Calculated properties

[r²SCAN] trigonal InSe (indium monoselenide) [P-3m1, trigonal]: elastic shear modulus = 11 GPa, elastic modulus (E) = 27 GPa